KLiZnTe2(100) surface (I-4m2), 17.3 Å film
functional: r²SCAN+D3(BJ)-ATM
surface formation energy: 0.50 J/m^2

SnPb2TeO4Br2 (Amm2)
functional: DFT-PBEsol
total (electronic + ionic) dielectric constant: 28.1

BaSr2Hf3O9 (P4/mmm), neutral point defect Sr_i, 30-atom cell, from the pure elements
functional: DFT-r2SCAN
formation energy E_f: 7.63 eV

TiNi2Si2(100) surface (P4/nmm), 7.1 Å film
functional: MACE-MPA-0 (machine-learned potential)
surface formation energy: 1.95 J/m^2

Sc3Zn4Si2 (P31m)
functional: OFR2
near-Fermi-level density of states (DOS, window half-width ≈ 0.4 eV): 0.368 states/eV per atom

Y6Rh5Ga(001) surface (Immm), 14.5 Å film
functional: DFT-HSE06
work function Φ: 3.37 eV

ZrIrCoZn (F-43m)
functional: MACE-MPA-0 (machine-learned potential)
formation enthalpy: -0.45 eV per atom

SnSi3CGe3(010) surface (Amm2), 8.2 Å film
functional: DFT-PBEsol
mean NN distance: 2.216 angstrom
extent of the slab's atomic coordinates along the surface normal: 8.527 angstrom
shortest interatomic contact: 1.891 angstrom

HfSnPtS6 (P312)
functional: HISS
electron effective mass m*: 0.91 m0

NbPtSe2Te2, ultrathin sheet
functional: DFT (LDA)
near-Fermi-level density of states (DOS, window half-width ≈ 0.4 eV): 0.497 states/eV per atom

KIrF6 (R-3m)
functional: DFT-HSE06
unit-cell parameter a: 7.704 angstrom
c-axis lattice parameter: 7.530 angstrom
crystallographic density Dx: 4.444 g/cm^3
mean NN distance: 2.008 angstrom
shortest interatomic contact: 1.877 angstrom

FeCuO3 (R-3), neutral point defect V_O, 40-atom cell, from the pure elements
functional: DFT-r2SCAN
remark: not the ground state
formation energy E_f: 2.22 eV

ZrNb3Ti2Ge4 (Amm2)
functional: DFT-r2SCAN
formation enthalpy: -0.68 eV per atom

FrSeO2F (P21/m)
functional: DFT-HSE06
unit-cell parameter a: 4.950 angstrom
b lattice parameter: 6.737 angstrom
c-axis lattice parameter: 8.096 angstrom
crystallographic density Dx: 4.548 g/cm^3
mean NN distance: 1.993 angstrom
β (conventional cell): 107.3 °

Ti4SiC2Sb (P-6m2), (11-20) surface, 7.8 Å film
functional: vdW-DF
remark: doubtful: it includes the strain energy of another functional's geometry
surface formation energy: 1.73 J/m^2

Zr3MnAl3Si2(10-10) surface (P-62m), 22.7 Å film
functional: N12
calculated band-gap energy: 0.00 eV